Computed values

formula & symmetry & method & shortest P–O distance [Å] & shortest Co–O distance [Å] & shortest Ag–O distance [Å] \\
\hline
AgCoO4P & I-4 & r2SCAN+U & 1.54 & 1.97 & 2.38 \\